Computed values

Task: estimate the PBEsol result for a Σ9 (221)/[1-10] symmetric tilt grain boundary in face-centred cubic Cu (pulled along its normal at 0 K with the lateral lattice held, 40-site bicrystal 2.5 Å across at its narrowest with boundaries 12 Å apart, 450 eV cutoff, strain counted from the clean bicrystal's length, tension positive).
Answer: stress along the loading direction at 13.5% strain 13.1 GPa, stress along the loading direction at 15% strain 14.0 GPa and stress along the loading direction at 18% strain 16.0 GPa